Within PET-MAD-S 1.6 (machine-learned potential), Pb2KRbAs2 [P3m1, No. 156] is found to have a formation energy of -0.5 eV/atom.